Formula, Case, Functional, Lowest Wiberg bond order from Mn to oxo, Highest Wiberg bond order from Mn to oxo, Wiberg bond order from Mn to hydroxide
[MnO3(OH)]- in aqueous media, "tetrahedral, doublet", ωB97M-V/SMD//B3LYP-D4 with no outer waters, 1.40, 1.46, 0.68